Within HSE06 ΔSCF on r²SCAN+rVV10 geometries, a B atom (bonded to 3 H, and to 2 Si of the surface) of intact adsorbed BH3 on bare Si(100), with buckled dimers (p(2×2)) (coverage 0.85 per nm²) (remark: not checked against measurements; partly dissociated, with a bond stretched by over 18%) is found to have a B 1s chemical shift referenced to the boron atom bonded to 3 H in the free BH₃ molecule of -4.32 eV.

A B atom (in BCl2; bonded to 2 Cl, and to O of the surface) of the adsorbed product of the step O-H* + BCl3 → O-BCl2* + HCl on α-cristobalite SiO2(101) with 4.9 single silanols per nm² (coverage 0.61 per nm²) was studied in HSE06 ΔSCF on r²SCAN+rVV10 geometries (remark: not checked against measurements; the product may have lower forms), where its B 1s chemical shift referenced to the boron atom bonded to 3 Cl in the free BCl₃ molecule equals -0.74 eV.

Within HSE06 ΔSCF on r²SCAN geometries, a substitutional titanium impurity at the boron site in cubic boron nitride (BN) (space group #216) (charge +1, atom: B with 4 N at 1.53 to 1.57 Å, 2.6 Å from the defect) (remark: such values missed their lab check, which had only other elements) is found to have a B 1s BE shift vs. pristine crystal of 0.82 eV.

A substitutional boron impurity at the gallium site adjacent to a substitutional oxygen impurity at the nitrogen site in alpha-gallium nitride (charge +1, atom: B with 3 N at 1.53 to 1.54 Å, part of the defect) was studied in HSE06 ΔSCF on r²SCAN geometries (remark: such values missed their lab check, which had only other elements), where its B 1s binding energy minus that of boron substituting for gallium in charge state 0 equals 0.51 eV.

Within HSE06 ΔSCF on r²SCAN geometries, a substitutional boron impurity at the carbon site adjacent to a hydrogen interstitial defect in 4H-silicon carbide (space group #186) (4H polytype, charge 0, on the C site with 4 Si at 1.89 Å, atom: B with 1 H at 1.18 Å and 4 Si at 1.94 to 2.03 Å, part of the defect) (remark: such values missed their lab check, which had only other elements) is found to have a B 1s binding energy minus that of boron substituting for silicon in charge state -1 of -2.09 eV.